First-principles data

* Ni-Au-Cu-Sn compound Ni6AuCu2Sn3 (P-3m1), (10-10) face, thickness t = 10.9 Å: PBE (remark: doubtful: it includes the strain energy of another functional's geometry) surface energy σ 1.25 J m-2